Calculated properties

HSE06 ΔSCF on r2SCAN+rVV10 geometries gives a Ru atom (bonded to 4 O) of intact adsorbed RuO4 on chlorinated rutile TiO2(110), with 2.6 terminal Cl and 2.6 bridging Cl per nm² (coverage 0.87 per nm²) (remark: not checked against measurements; less sure, as electrons probably drifted into a level that the hole pulls down; less sure for a transition metal in a compound) a ruthenium 3d5/2 core-electron binding energy shift (ΔCEBE) from Ru bonded to 4 O in gaseous RuO₄ of -1.87 eV.
r2SCAN meta-GGA predicts that Cl-doped ZnSe (F-43m, 6.9×10²⁰ cm⁻³, 3.12% of Se sites substituted) (periodic array of neutral dopants, at the undoped r2SCAN lattice, no spin-orbit coupling) (remark: the same calculation in HSE06 missed its lab check) has a calculated doped-minus-undoped band gap difference using the host-like band edges of -0.026 eV.
rev-vdW-DF2 predicts that the band of the bend of SiH bonded to four Mo (the higher in wavenumber of 2 such; one mode per cell) at the reacting site after the step SiH2Cl* → SiH2* + Cl* (earlier: SiH2Cl2 dissociates at its bond to Cl) on pristine Mo(110) (1.1 nm² cell) (remark: not checked against measurements; the product may have lower forms) has an out-of-plane IR intensity per cell of 3.2 km/mol.
r2SCAN meta-GGA gives an N atom with a dangling bond and two back bonds to Si near the boundary between nitridated SiO₂ and the (110) Si substrate (0.3 Å into the amorphous SiO2 from interface 2, total charge 0, reaction: N-H + H′2 → N-H′ + HH′) (remark: one path at one site in one model; only H's modes are counted; the same calculation in HSE06 missed its lab check) a ΔZPE of the forward barrier for H of -0.072 eV, a zero-point correction to the forward migration or reaction barrier for ²H of -0.051 eV, a zero-point contribution to the barrier of the back reaction with hydrogen of -0.071 eV, a zero-point energy correction to the reverse barrier for deuterium of -0.050 eV, a zero-point energy contribution to ΔE of reaction, with hydrogen of -0.001 eV and a zero-point vibrational energy (ZPVE) correction to the energy of reaction, deuterium case of 0.000 eV.
binary-encounter-Bethe (BEB) theory on G0W0 levels//ωB97X-D3(BJ) gives gaseous GeH3Cl (name: chlorogermane) (remark: this method missed its lab check) a maximum total electron-impact ionization cross section of 8.19 Å².
HSE06 hybrid DFT gives an N vacancy with added S near the interface of SiO2 on the polar faces of GaN (1.3 Å into the GaN from interface 1, the Ga face, (0001), of GaN against SiO2) (remark: one site in one model; the defect moves or rebonds away from this site; includes a wider rearrangement of the stack; a lower state of another sort isn't counted; its rebonding leaves an atom further out short of a bond; not checked against measurements) a passivation reaction energy (negative if exothermic) exchanging atoms with orthorhombic S8 (Fermi level at mid-gap of GaN) of -1.86 eV and a passivation reaction energy (negative if exothermic) from H2S, releasing H2 (Fermi level at mid-gap of GaN) of -1.43 eV.
harmonic transition-state theory on optB88-vdW//rev-vdW-DF2 gives the reaction C2H2* → 2 CH* on Si-terminated Mo3Si(110) precovered with 17.7 Si per nm² (1.35 nm² cell) (remark: the same calculation in rev-vdW-DF2 missed its lab check on clean surfaces' barriers; the surface itself rearranges; an adsorbed state may be short-lived; the search may have missed a lower arrangement of the layer; the barrier may be too low, as DFT didn't follow the whole path) a 300 °C reverse rate constant per site at unit coverages, log10(k/s⁻¹) of -0.2.
r2SCAN on HSE06 geometries predicts that the complex formed by a F-for-O substitution and a Ge-for-La substitution in hexagonal La₂O₃ (charge +1, spin 1/2, on the O site with 6 La at a mean 2.73 Å, about Cs symmetry, nucleus: La with 7 O at 2.34 to 2.70 Å, 3.48 Å from the atom with the most spin) (remark: this charge is never the stable one; the isotropic part lacks core polarization) has a ¹³⁹La isotropic hyperfine coupling constant of 16.0 MHz and a ¹³⁹La dipolar hyperfine term A_dip (A∥ = A_iso + 2A_dip) of 0.62 MHz.
r2SCAN on HSE06 geometries predicts that the complex formed by a Si-for-Al substitution and the N self-interstitial in aluminum nitride (AlN) (charge -1, spin 1/2, about C1 symmetry, nucleus: Al with 4 N at 1.89 to 1.91 Å, 2.69 Å from the atom with the most spin) (remark: this charge is never the stable one; the isotropic part lacks core polarization) has an a_iso(²⁷Al) of -3.67 MHz and a ²⁷Al anisotropic hyperfine constant b (A∥ = a + 2b) of 6.69 MHz.
r2SCAN+rVV10 gives Br-substituted hydroxylated MgO(111) (13.1 bridging OH/nm² before substitution, 9.8 OH/nm² replaced) (0.92 nm² cell) (remark: a rebuilt layer, which a real surface needn't reach) a number of severed backbonds in the slab cell of 7.
r2SCAN meta-GGA predicts that an Si-site B substitution at the coincidence interface joining tetragonal MoSi₂(110) to Ru(0001) (substituting for Si 1.3 Å from the interface plane, one solute atom per 1.24 nm², matched at 7:19 surface cells, rotated by 4.2°, Ru strained by 1.6% and 1.3%) (remark: not checked against measurements; an idealized interface, with no sites tried inside the Ru) has a segregation energy from substitutional solution in the MoSi₂ bulk (negative when the solute is bound) of -0.70 eV.
LAK on r2SCAN geometries gives an In atom (bonded to 6 O; 3.65 Å from the defect) at an O vacancy holding one H (charge +1; as H on metal; the missing O was bonded to 2 In and 1 Ga; nearest metals In at 2.1 Å, In at 2.3 Å, Ga at 2.7 Å, Zn at 3.0 Å and Ga at 3.2 Å) in amorphous InGaZnO_x (In/Ga/Zn molar ratio 2/1/3) (remark: such values missed their lab check, which had only other elements; a learned potential made the glass; includes a lasting rearrangement of the glass) a ¹¹⁵In nuclear quadrupole coupling constant (C_Q) of 148 MHz.